Computed values

Crystal  Space group  Case  Functional  Remark  Result
reactant complex of the gas-phase addition MoO2(acac)2 + HCl → MoO(acac)2(OH)Cl  -  singlet; acac: acetylacetonate  ωB97M-V//ωB97X-D3(BJ)  not checked against measurements  ΔH_298 with respect to the isolated reactants -29.7 kJ mol⁻¹
HfO2/SiO2 on Si0.75Ge0.25(001) pseudomorphically strained to Si  -  model's only Si atom bonded to two Si, one Ge and one H in the Si0.75Ge0.25 in a stack  PBEsol on HSE06 geometries  atoms' shifts narrowly missed their lab check; one small model of the interface; the alloy is an ordered stand-in; the frozen core made Si's shifts 12% too large in test molecules  initial-state Si 2p binding-energy shift (relative to the mean line inside the Si0.75Ge0.25) -0.01 eV
decomposition of the RuI adsorbate to Ru and I adatoms on ruthenium (0001)  -  -  rev-vdW-DF2  this method missed its lab check; a pose with a barely broken bond is lower; an earlier saddle may be higher  activation energy from the adsorbed reactant 0.00 eV
gas-phase ion-pair formation e⁻ + GeF4(py) → GeF4⁻ + pyridine⁺ + e⁻  -  py: pyridine  r2SCAN-D4//ωB97X-D3(BJ)  not checked against measurements  Eth (thermochemical, 0 K) 8.13 eV
hydrogen-terminated silicon (110) with one hydrogen atom on every surface atom  -  band of the rock of CH3 bonded to Si (mixed with the antisymmetric Si-C stretch of CH3 bonded to Si; the 3rd highest in wavenumber of 3 such; 2 modes per cell) at the reacting site after the step Si-H* + SiMe3(NMe2) → Si-SiMe3* + HNMe2, in-plane cell area of 1.3 nm²  DFT (PBEsol)  not checked against measurements; the product may have lower forms  infrared intensity I⊥ (per cell, field perpendicular to the surface plane) 0.0 km/mol
gas-phase dissociative ionization e⁻ + Rh(Me-amd)2 → Rh(Me-amd)⁺ + Me-amd + 2 e⁻  -  Me-amd: N,N'-dimethylacetamidinato  ωB97M-V//ωB97X-D3(BJ)  not checked against measurements  Eth (thermochemical, 0 K) 10.15 eV
Al7BN8  Cm  Sb_Al, ordered compound, not a random alloy, Wyckoff site 4b, 4 × N at d_avg = 1.90 Å  r2SCAN with HSE06 band edges  a charge may not be stable; the host's gap may be too narrow  ε(+2/+1) − Ev 2.76 eV; Ec − ε(+2/+1) 2.33 eV; ε(+1/0) − Ev 2.95 eV; Ec − ε(+1/0) 2.14 eV
ferroelectric orthorhombic hafnia  -  Ca hopping between interstitial positions, path: the lowest for long-range travel along one line, charge +2  DFT (PBEsol)  depends on the cell's size; not checked against measurements  migration barrier 2.31 eV